With binary-encounter-Bethe (BEB) theory on G0W0 levels//ωB97X-D3(BJ), we obtain for gaseous BH(NH2) (name: amidohydridoboron) (remark: not checked against measurements) a total electron-impact ionization cross section at 10 eV of 0.237 Å², a total electron-impact ionization cross section at 12 eV of 0.504 Å², a total electron-impact ionization cross section at 15 eV of 1.10 Å², a total electron-impact ionization cross section at 20 eV of 2.19 Å², a total electron-impact ionization cross section at 30 eV of 3.80 Å² and a total electron-impact ionization cross section at 50 eV of 5.05 Å².
Calculations on an O atom (bonded to 1 In and 2 Ga; 3.00 Å from the defect) at interstitial H (charge -1; as H on metal; nearest metals Ga at 1.6 Å, Ga at 2.2 Å, Ga at 2.6 Å, In at 2.8 Å and Ga at 3.1 Å) in amorphous oxide of In and Ga in the atomic ratio 1:2 with HSE06 on r2SCAN geometries (remark: such values missed their lab check; a learned potential made the glass; usually not the lowest form at this charge) yield an electric quadrupole coupling constant C_Q of the O-17 nucleus of 5.49 MHz.
Calculations on the etch step SF4(g) → F (on 1 Si) + SF3 (on 1 Ge) (SF4 breaking its S-F bond) on bare Si0.5Ge0.5(100) in the p(2×2) buckled-dimer reconstruction (1.22 nm² surface cell) with r2SCAN+rVV10 (remark: not checked against measurements; no saddle was found; one random arrangement of the alloy; the barrier from the intact adsorbed state is unknown) yield a kinetic barrier from the starting point of the reaction pathway of 0.00 eV.
Calculations on the formation of Al(CH3)2* and H* from AlH(CH3)2* on the Al/Sc-terminated Al3Sc(111) slab at an initial coverage of 10.3 Sc* per nm² (surface cell area 1.16 nm²) with harmonic transition-state theory on optB88-vdW//rev-vdW-DF2 (remark: the same calculation in rev-vdW-DF2 missed its lab check on clean surfaces' barriers; the program warned about an electronic state; it may split as it lands) yield a log10 of the forward rate constant in s⁻¹ at 200 °C of 12.7, a log10 of the forward rate constant in s⁻¹ at 300 °C of 12.8 and a log10 of the forward rate constant in s⁻¹ at 400 °C of 13.0.
With PBEsol on HSE06 geometries, we obtain for the point defect Ti_{i} in diamond cubic Si (Fd-3m) (charge 0, spin 1, about C3v symmetry, nucleus: Si with 4 Si at 2.33 to 2.36 Å, 4.8 Å from the atom with the most spin, mean of 3 alike) (remark: the ground state is unsure) a Voronoi spin population of the atom of 0.013 electrons.
With HISS + transition-state theory with r2SCAN prefactors, we obtain for interstitial H in amorphous In-Ti-O with an In/Ti atomic ratio of 5/1 (155-atom model no. 1) (remark: a learned potential made the glass; the activation energy is too high, to judge by measurements on In-Ga-Zn oxides; the highest saddle's energy is only estimated) an Arrhenius activation energy of the defect diffusivity (q = +1, 100–400 °C) of 1.61 eV and a log10 of the diffusion prefactor in cm²/s (charge +1, 100 to 400 °C) of -0.1.
Calculations on the reaction CH3CH2I* → C2H5* + I* on Mo(110) precovered with 10.7 O per nm² (1.12 nm² cell) with r2SCAN+rVV10//rev-vdW-DF2 (remark: not checked against measurements; the layer has a lower arrangement that the search missed) yield a ΔE_rxn (species adsorbed separately) of -1.59 eV.
Calculations on the (Sc_{Hf} + F_{O}) complex in monoclinic HfO2 (O site (3 × Hf, 2.04–2.14 Å), q = 0) with DFT-r2SCAN (remark: such values missed their lab check) yield an initial-state O 1s core-level shift ΔEB with respect to the perfect crystal for the atom at 3.3 Å from the defect centre of 0.08 eV, an initial-state O 1s core-level shift ΔEB with respect to the perfect crystal for the atom at 3.4 Å from the defect centre of 0.04 eV, an initial-state EB(defective) − EB(pristine) for O 1s, averaged over 3 atoms 3.6 Å from the defect center of 0.07 eV, an initial-state O 1s core-level shift ΔEB with respect to the perfect crystal for the atom at 4.8 Å from the defect centre of 0.17 eV and an initial-state O 1s core-level shift ΔEB with respect to the perfect crystal for the atom at 5.1 Å from the defect centre of 0.20 eV.
Calculations on the transition state of the gas-phase ligand exchange Ni(CH2CHCH2)Cp + BCl3 → NiCpCl + BCl2CH2CHCH2 (on the triplet surface) with ωB97X-D3(BJ) yield an interatomic distance R(Ni-C) of the cleaving bond of 2.09 angstrom, an order of the breaking nickel-carbon bond from Mayer analysis of 1.41, an interatomic distance R(B-Cl) of the cleaving bond of 1.78 angstrom, an order of the breaking boron-chlorine bond from Mayer analysis of 1.12, a length of the forming Ni–Cl bond of 2.53 angstrom and a BO_Mayer(Ni–Cl) of the forming bond of 0.28.
Calculations on SiO2 (P42/mnm) (rutile-type structure, in tension along [110], other stresses relaxed) with DFT-r2SCAN yield a small-strain Young's modulus of 592 GPa.
Calculations on CH3CHCH2 adsorbed on Al/Ru-terminated RuAl(110) with detailed balance with unit sticking on r2SCAN+rVV10//rev-vdW-DF2 (remark: the same calculation in rev-vdW-DF2 missed its lab check on binding energies; the slab's lower magnetic state isn't used) yield a desorption rate constant at 200 °C, log10(k/s⁻¹) of 1.2, a desorption rate constant at 300 °C, log10(k/s⁻¹) of 4.0 and a desorption rate constant at 400 °C, log10(k/s⁻¹) of 6.0.
Calculations on an O vacancy with added F near the interface of SiO2 on Si(001) (model 3) (0.3 Å into the Si from interface 1) with DFT-HSE06 (remark: one site in one model) yield a total spin magnetisation in charge state 0 of 1 μ_B, a d(F–Si), shortest bond of the F atom, q = 0 of 1.607 angstrom, a net atomic charge on the F atom from IAO population analysis, charge state 0 of -0.53 e and a highest Hirshfeld atomic spin density, on Si, q = 0 of 0.48 μ_B.